tetragonal Mg2PdH4 in I4/mmm, no. 139 by GGA-PBEsol (remark: without LO-TO splitting) => highest zone-center phonon 1906 cm-1
rhombohedral Zr4SiN5 in R-3m, no. 166 by PET-OMAD-S (machine-learned potential) (remark: without LO-TO splitting) => highest zone-center phonon 617 cm-1